Relaxed structures from a DFT study of the step SiMe3(NMe2) → SiMe3* + NMe2* on bare GaN(10-10)

They can include metastable forms, forms that only their symmetry keeps from distorting, and reference structures, such as a clean host or a free molecule. Many lattices were held, and may come from another functional. Learned potentials proposed many of the starting structures, and made any amorphous part.

A slab (5 C, 48 Ga, 15 H, 49 N and 1 Si atoms), relaxed in r2SCAN+rVV10 with the first 48 atoms held:
118
Lattice="10.8451 0 0 -4.9375 9.0948 0 0 0 23" pbc="T T F"
N 8.517 0.959 4.75
N 0.464 2.475 4.75
N 3.256 3.991 4.75
N 6.048 5.507 4.75
N -2.005 7.022 4.75
N 0.787 8.538 4.75
Ga 1.319 0.9 4.998
Ga 4.111 2.416 4.998
Ga 6.903 3.932 4.999
Ga -1.15 5.448 4.998
Ga 1.642 6.963 4.998
Ga 4.434 8.479 4.998
Ga 6.825 0.746 5.547
Ga -1.228 2.262 5.547
Ga 1.564 3.777 5.547
Ga 4.356 5.293 5.547
Ga -3.697 6.809 5.547
Ga -0.904 8.325 5.547
N 3.105 0.939 5.631
N 5.897 2.455 5.632
N -2.155 3.97 5.632
N 0.637 5.486 5.631
N 3.429 7.002 5.632
N -4.624 8.518 5.632
Ga -0.011 0.02 7.529
N 7.118 0.207 7.479
Ga 2.781 1.536 7.529
N -0.935 1.723 7.479
Ga 5.574 3.052 7.529
N 1.857 3.238 7.479
Ga -2.48 4.567 7.529
N 4.649 4.754 7.479
Ga 0.313 6.083 7.529
N -3.404 6.27 7.479
Ga 3.105 7.599 7.529
N -0.612 7.786 7.479
N 1.699 0.199 8.399
Ga 8.215 1.515 8.372
N 4.491 1.715 8.399
Ga 0.163 3.03 8.372
N 7.283 3.232 8.4
Ga 2.955 4.546 8.372
N -0.77 4.747 8.399
Ga 5.747 6.062 8.372
N 2.023 6.262 8.399
Ga -2.306 7.577 8.372
N 4.815 7.778 8.399
Ga 0.486 9.093 8.372
N 8.503 0.959 10.235
N 0.468 2.469 10.231
N 3.257 3.991 10.228
N 6.051 5.5 10.231
N -1.997 7.034 10.235
N 0.789 8.535 10.225
Ga 1.406 0.757 10.269
Ga 4.187 2.28 10.251
Ga 6.975 3.78 10.269
Ga -1.077 5.31 10.257
Ga 1.721 6.822 10.259
Ga 4.511 8.344 10.257
Ga 6.793 0.754 11.14
Ga 9.595 2.289 11.096
Ga 1.545 3.814 11.099
Ga 4.339 5.329 11.102
N 0.616 5.513 11.147
Ga -3.708 6.841 11.096
N 3.42 7.034 11.148
Ga -0.895 8.358 11.139
N 3.115 0.975 11.183
N 5.863 2.466 11.185
N 8.673 3.994 11.155
N -4.634 8.544 11.154
N 7.094 0.204 13.004
N -0.918 1.693 12.995
N 1.885 3.199 12.982
N 4.668 4.71 12.985
N 7.457 6.239 12.995
N -0.597 7.804 13.004
Ga 2.799 1.486 13.072
Ga 5.606 3.01 13.075
Ga -2.458 4.532 13.085
Ga 0.32 6.079 13.071
Ga 3.107 7.591 13.072
Ga -4.928 9.08 13.085
Ga 8.139 1.642 13.634
Ga 0.09 3.178 13.604
Ga 2.876 4.69 13.634
Ga 5.664 6.204 13.607
Ga -2.373 7.712 13.633
N 2.021 6.269 13.837
N 1.702 0.198 13.894
N 7.286 3.228 13.895
N -0.763 4.751 13.883
N 4.81 7.778 13.883
Ga 0.507 9.053 14.025
N 4.48 1.735 14.088
H 2.251 3.926 15.691
H 3.837 4.79 15.705
Si 4.215 2.207 15.798
N 0.818 8.487 15.782
H 7.691 0.234 15.89
H -0.918 7.284 15.882
C 3.306 3.872 15.997
H 2.726 7.566 16.033
H 0.592 6.384 16.05
H 6.419 3.272 16.223
H 2.083 1.016 16.254
C 0.101 7.34 16.293
C 2.172 8.484 16.289
C 3.063 1.082 16.734
C 5.779 2.557 16.747
H 3.451 0.071 16.844
H 6.362 1.659 16.94
H 3.235 3.983 17.088
H -0.008 7.401 17.388
H 2.181 8.593 17.386
H 2.935 1.5 17.739
H 5.494 2.984 17.715

A slab (5 C, 48 Ga, 15 H, 49 N and 1 Si atoms), relaxed in rev-vdW-DF2 with the first 48 atoms held:
118
Lattice="10.8451 0 0 -4.9375 9.0948 0 0 0 23" pbc="T T F"
N 8.517 0.959 4.75
N 0.464 2.475 4.75
N 3.256 3.991 4.75
N 6.048 5.507 4.75
N -2.005 7.022 4.75
N 0.787 8.538 4.75
Ga 1.319 0.9 4.998
Ga 4.111 2.416 4.998
Ga 6.903 3.932 4.999
Ga -1.15 5.448 4.998
Ga 1.642 6.963 4.998
Ga 4.434 8.479 4.998
Ga 6.825 0.746 5.547
Ga -1.228 2.262 5.547
Ga 1.564 3.777 5.547
Ga 4.356 5.293 5.547
Ga -3.697 6.809 5.547
Ga -0.904 8.325 5.547
N 3.105 0.939 5.631
N 5.897 2.455 5.632
N -2.155 3.97 5.632
N 0.637 5.486 5.631
N 3.429 7.002 5.632
N -4.624 8.518 5.632
Ga -0.011 0.02 7.529
N 7.118 0.207 7.479
Ga 2.781 1.536 7.529
N -0.935 1.723 7.479
Ga 5.574 3.052 7.529
N 1.857 3.238 7.479
Ga -2.48 4.567 7.529
N 4.649 4.754 7.479
Ga 0.313 6.083 7.529
N -3.404 6.27 7.479
Ga 3.105 7.599 7.529
N -0.612 7.786 7.479
N 1.699 0.199 8.399
Ga 8.215 1.515 8.372
N 4.491 1.715 8.399
Ga 0.163 3.03 8.372
N 7.283 3.232 8.4
Ga 2.955 4.546 8.372
N -0.77 4.747 8.399
Ga 5.747 6.062 8.372
N 2.023 6.262 8.399
Ga -2.306 7.577 8.372
N 4.815 7.778 8.399
Ga 0.486 9.093 8.372
N 8.502 0.959 10.248
N 0.467 2.468 10.241
N 3.256 3.99 10.24
N 6.052 5.499 10.241
N -1.997 7.035 10.249
N 0.788 8.536 10.239
Ga 1.409 0.754 10.284
Ga 4.187 2.275 10.27
Ga 6.976 3.776 10.285
Ga -1.079 5.308 10.272
Ga 1.72 6.819 10.273
Ga 4.512 8.343 10.271
Ga 9.598 2.286 11.124
Ga 1.545 3.808 11.126
Ga 4.341 5.326 11.126
Ga -3.707 6.838 11.124
Ga 6.793 0.752 11.171
N 3.114 0.974 11.217
N 5.862 2.466 11.218
N 8.672 3.994 11.186
N 0.614 5.512 11.176
N 3.419 7.034 11.176
Ga -0.893 8.354 11.171
N -4.635 8.545 11.185
N 7.09 0.203 13.047
N -0.917 1.694 13.032
N 1.884 3.197 13.021
N 4.668 4.708 13.022
N 7.454 6.238 13.032
N -0.595 7.806 13.048
Ga 2.803 1.483 13.121
Ga 5.604 3.003 13.123
Ga 8.384 4.529 13.129
Ga 0.318 6.076 13.111
Ga 3.106 7.59 13.11
Ga -4.928 9.078 13.128
Ga 8.14 1.64 13.691
Ga 0.091 3.176 13.672
Ga 2.874 4.693 13.672
Ga 5.662 6.201 13.672
Ga -2.373 7.71 13.691
N -0.768 4.756 13.947
N 2.016 6.274 13.899
N 4.805 7.781 13.946
N 1.698 0.201 13.961
N 7.282 3.231 13.962
Ga 0.51 9.047 14.098
N 4.479 1.734 14.161
H 2.242 3.935 15.78
H 3.84 4.803 15.793
Si 4.214 2.211 15.891
N 0.824 8.483 15.865
H 7.7 0.248 15.983
H -0.93 7.29 15.982
C 3.303 3.882 16.094
H 0.586 6.369 16.135
H 2.747 7.566 16.116
H 2.078 0.986 16.329
H 6.446 3.261 16.3
C 0.101 7.337 16.384
C 2.181 8.485 16.377
C 3.053 1.08 16.834
C 5.788 2.565 16.845
H 3.458 0.073 16.983
H 6.36 1.657 17.072
H 3.232 3.996 17.193
H 0.007 7.4 17.489
H 2.183 8.587 17.484
H 2.894 1.528 17.831
H 5.5 3.029 17.804

A slab (5 C, 48 Ga, 15 H, 49 N and 1 Si atoms), relaxed in PBEsol with the first 48 atoms held:
118
Lattice="10.8451 0 0 -4.9375 9.0948 0 0 0 23" pbc="T T F"
N 8.517 0.959 4.75
N 0.464 2.475 4.75
N 3.256 3.991 4.75
N 6.048 5.507 4.75
N -2.005 7.022 4.75
N 0.787 8.538 4.75
Ga 1.319 0.9 4.998
Ga 4.111 2.416 4.998
Ga 6.903 3.932 4.999
Ga -1.15 5.448 4.998
Ga 1.642 6.963 4.998
Ga 4.434 8.479 4.998
Ga 6.825 0.746 5.547
Ga -1.228 2.262 5.547
Ga 1.564 3.777 5.547
Ga 4.356 5.293 5.547
Ga -3.697 6.809 5.547
Ga -0.904 8.325 5.547
N 3.105 0.939 5.631
N 5.897 2.455 5.632
N -2.155 3.97 5.632
N 0.637 5.486 5.631
N 3.429 7.002 5.632
N -4.624 8.518 5.632
Ga -0.011 0.02 7.529
N 7.118 0.207 7.479
Ga 2.781 1.536 7.529
N -0.935 1.723 7.479
Ga 5.574 3.052 7.529
N 1.857 3.238 7.479
Ga -2.48 4.567 7.529
N 4.649 4.754 7.479
Ga 0.313 6.083 7.529
N -3.404 6.27 7.479
Ga 3.105 7.599 7.529
N -0.612 7.786 7.479
N 1.699 0.199 8.399
Ga 8.215 1.515 8.372
N 4.491 1.715 8.399
Ga 0.163 3.03 8.372
N 7.283 3.232 8.4
Ga 2.955 4.546 8.372
N -0.77 4.747 8.399
Ga 5.747 6.062 8.372
N 2.023 6.262 8.399
Ga -2.306 7.577 8.372
N 4.815 7.778 8.399
Ga 0.486 9.093 8.372
N 8.503 0.959 10.235
N 0.469 2.469 10.23
N 3.256 3.99 10.228
N 6.05 5.499 10.23
N -1.997 7.034 10.236
N 0.789 8.535 10.225
Ga 1.407 0.757 10.268
Ga 4.185 2.279 10.253
Ga 6.974 3.78 10.268
Ga -1.078 5.31 10.256
Ga 1.719 6.822 10.257
Ga 4.51 8.344 10.256
Ga 6.791 0.756 11.139
Ga 9.596 2.29 11.092
Ga 1.545 3.815 11.099
Ga 4.336 5.329 11.099
N 0.616 5.514 11.145
Ga -3.709 6.842 11.092
N 3.417 7.034 11.145
Ga -0.894 8.359 11.139
N 3.114 0.975 11.185
N 5.862 2.467 11.185
N 8.672 3.994 11.152
N -4.634 8.545 11.152
N 7.093 0.202 13.002
N -0.916 1.693 12.993
N 1.885 3.201 12.985
N 4.665 4.71 12.985
N 7.455 6.237 12.994
N -0.595 7.804 13.004
Ga 2.798 1.489 13.076
Ga 5.603 3.011 13.077
Ga -2.461 4.533 13.082
Ga 0.319 6.079 13.07
Ga 3.104 7.591 13.068
Ga -4.93 9.08 13.081
Ga 8.138 1.646 13.613
Ga 0.087 3.184 13.592
Ga 2.874 4.695 13.633
Ga 5.659 6.209 13.592
Ga -2.375 7.715 13.613
N 2.017 6.273 13.843
N 1.699 0.196 13.892
N 7.286 3.228 13.892
N -0.766 4.753 13.878
N 4.807 7.779 13.877
Ga 0.504 9.06 14.024
N 4.48 1.734 14.088
H 2.257 3.905 15.676
H 3.862 4.779 15.681
Si 4.229 2.192 15.823
N 0.801 8.524 15.79
H 7.661 0.307 15.918
H -0.965 7.364 15.922
C 3.32 3.862 15.993
H 0.542 6.411 16.023
H 2.729 7.617 16.011
H 2.204 0.773 16.138
H 6.535 3.086 16.131
C 0.078 7.385 16.299
C 2.153 8.527 16.293
C 3.075 1.058 16.754
C 5.806 2.543 16.758
H 3.587 0.142 17.083
H 6.275 1.616 17.119
H 3.239 4.004 17.089
H 0.006 7.427 17.409
H 2.161 8.605 17.403
H 5.561 3.167 17.636
H 2.715 1.59 17.653
